Simulation summary

| Compound | Case | Functional | Remark | Result |
|---|---|---|---|---|
| amorphous In-Ga-Zn oxide (In:Ga:Zn = 2:3:1) | O atom (bonded to 1 In, 2 Ga and 1 Zn; 3.07 Å from the defect) at an O vacancy holding two H (charge +2; as one H on metal and a hydroxyl; the missing O was bonded to 1 In and 2 Ga; nearest metals Ga at 1.9 Å, In at 1.9 Å, Ga at 3.1 Å, Ga at 3.2 Å and Ga at 3.6 Å) | LAK on r2SCAN geometries | such values missed their lab check; a learned potential made the glass; includes a lasting rearrangement of the glass | C_Q (e²qQ/h) of ¹⁷O 3.49 MHz |
| amorphous In-Ga-Zn oxide (In:Ga:Zn = 1:3:6) | O atom (bonded to 1 Ga and 2 Zn at 1.82 to 1.94 Å), defect-free, quenched sample 7 | HSE06 on r2SCAN geometries | such values missed their lab check; a learned potential made the glass; the sign means little, as η is near 1 | C_Q (e²qQ/h) of ¹⁷O -3.16 MHz |
| amorphous oxide with a metal composition of In:Ga:Zn = 4:1:1 | O atom (bonded to 2 In and 1 Zn at 1.84 to 2.06 Å), quenched structure 6, no defects | HSE06 on r2SCAN geometries | such values missed their lab check; a learned potential made the glass | C_Q (e²qQ/h) of ¹⁷O 5.72 MHz |
| a-GaZnO (Ga:Zn = 2:1) | O atom (bonded to 2 Ga and 1 Zn at 1.81 to 2.03 Å), quenched structure 4, no defects | HSE06 on r2SCAN geometries | such values missed their lab check; a learned potential made the glass | C_Q (e²qQ/h) of ¹⁷O 5.05 MHz |
| a-GaZnO (Ga:Zn = 5:1) | O atom (bonded to 2 Ga and 1 Zn at 1.84 to 2.01 Å), quenched structure 5, no defects | r²SCAN | such values missed their lab check; a learned potential made the glass | C_Q (e²qQ/h) of ¹⁷O 5.57 MHz; η (EFG) 0.38 |
| a-GaZnO (Ga:Zn = 1:1) | O atom (bonded to 1 Ga and 2 Zn; 2.72 Å from the defect) at interstitial H (charge -1; as H on metal; nearest metals Zn at 1.7 Å, Zn at 1.7 Å, Ga at 3.1 Å, Ga at 3.2 Å and Ga at 3.4 Å) | HSE06 on r2SCAN geometries | such values missed their lab check; a learned potential made the glass; usually not the lowest form at this charge | C_Q (e²qQ/h) of ¹⁷O 4.65 MHz |
| a-InGaZnO4 (low density, 4.75 g/cc) | O atom (bonded to 2 In and 2 Zn; 2.48 Å from the defect) at an O vacancy holding two H (charge 0; as two H on metals; the missing O was bonded to 1 In and 3 Zn; nearest metals Zn at 1.8 Å, In at 1.9 Å, Zn at 2.0 Å, Zn at 3.2 Å and Zn at 3.2 Å) | HSE06 on r2SCAN geometries | such values missed their lab check; a learned potential made the glass; includes a lasting rearrangement of the glass | C_Q (e²qQ/h) of ¹⁷O -2.20 MHz |
| amorphous oxide with a metal composition of In:Ga:Zn = 1:1:4 | O atom (bonded to 1 Ga and 2 Zn; 2.65 Å from the defect) at an O vacancy holding two H (charge 0; as two H on metals; the missing O was bonded to 2 In and 2 Zn; nearest metals In at 2.0 Å, Zn at 2.1 Å, Zn at 2.2 Å, In at 2.9 Å and Ga at 3.1 Å) | HSE06 on r2SCAN geometries | such values missed their lab check; a learned potential made the glass | C_Q (e²qQ/h) of ¹⁷O 5.01 MHz |
| a-InGaO (In:Ga = 2:1) | O atom (bonded to 2 In and 1 Ga; to 3 In and 1 Ga without the defect; 2.90 Å from the defect) at an O vacancy (charge 0; the missing O was bonded to 2 In and 1 Ga; nearest metals In at 1.7 Å, In at 1.9 Å, Ga at 2.0 Å, In at 3.6 Å and In at 3.8 Å) | r²SCAN | such values missed their lab check; a learned potential made the glass | C_Q (e²qQ/h) of ¹⁷O 3.46 MHz; η (EFG) 0.39 |
| a-GaZnO (Ga:Zn = 1:2) | O atom (bonded to 1 Ga and 2 Zn; 3.75 Å from the defect) at an O vacancy (charge +2; the missing O was bonded to 4 Zn; nearest metals Zn at 2.4 Å, Zn at 2.5 Å, Zn at 2.7 Å, Zn at 2.8 Å and Zn at 3.2 Å) | HSE06 on r2SCAN geometries | such values missed their lab check; a learned potential made the glass | C_Q (e²qQ/h) of ¹⁷O 5.45 MHz |
| amorphous oxide with a metal composition of In:Ga:Zn = 1:2:1 | O atom (bonded to 2 Ga and 1 Zn; 3.88 Å from the defect) at an O vacancy holding one H (charge -1; as H on metal; the missing O was bonded to 2 In, 1 Ga and 1 Zn; nearest metals Zn at 1.9 Å, In at 2.3 Å, In at 2.3 Å, Ga at 2.5 Å and In at 3.4 Å) | LAK on r2SCAN geometries | such values missed their lab check; a learned potential made the glass; it may ionize in a larger cell; metals trap two of the electrons, and in HSE06 such forms are almost never as stable as charge +1 | C_Q (e²qQ/h) of ¹⁷O 4.43 MHz |
| amorphous In-Ga-Zn oxide (In:Ga:Zn = 5:1:3) | O atom (bonded to 3 In; to 4 In without the defect; 2.92 Å from the defect) at an O vacancy (charge +2; the missing O was bonded to 2 In and 1 Ga; nearest metals In at 1.4 Å, In at 2.5 Å, Zn at 2.9 Å, Ga at 3.0 Å and Zn at 3.3 Å) | HSE06 on r2SCAN geometries | such values missed their lab check; a learned potential made the glass; includes a lasting rearrangement of the glass | C_Q (e²qQ/h) of ¹⁷O 5.26 MHz |
| amorphous In-Ga oxide (In:Ga = 1:5) | O atom (bonded to 3 Ga at 1.81 to 1.89 Å), defect-free, quenched sample 8 | HSE06 on r2SCAN geometries | such values missed their lab check; a learned potential made the glass | C_Q (e²qQ/h) of ¹⁷O 5.09 MHz |
| amorphous In-Ga oxide (In:Ga = 1:1) | O atom (bonded to 1 In and 2 Ga; 3.57 Å from the defect) at interstitial H (charge -1; as a hydroxyl; nearest metals In at 2.4 Å, Ga at 2.4 Å, Ga at 2.5 Å, Ga at 2.8 Å and Ga at 3.1 Å) | r²SCAN | such values missed their lab check; a learned potential made the glass; it may ionize in a larger cell; metals trap two of the electrons, and in HSE06 such forms are almost never as stable as charge +1 | C_Q (e²qQ/h) of ¹⁷O 5.14 MHz; η (EFG) 0.74 |
| amorphous Ga2O3 | O atom (bonded to 3 Ga at 1.83 to 1.91 Å) (the 5th highest in coupling of 5 such), quenched structure 5, no defects | HSE06 on r2SCAN geometries | such values missed their lab check; a learned potential made the glass | C_Q (e²qQ/h) of ¹⁷O 5.76 MHz |
| amorphous oxide with a metal composition of In:Ga:Zn = 2:1:2 | O atom (bonded to 1 In, 1 Ga and 2 Zn; 3.02 Å from the defect) at an O vacancy (charge 0; the missing O was bonded to 2 In and 1 Ga; nearest metals In at 1.5 Å, In at 2.0 Å, Ga at 2.1 Å, Ga at 3.2 Å and Zn at 3.4 Å) | r²SCAN | such values missed their lab check; a learned potential made the glass | C_Q (e²qQ/h) of ¹⁷O 1.65 MHz; η (EFG) 0.62 |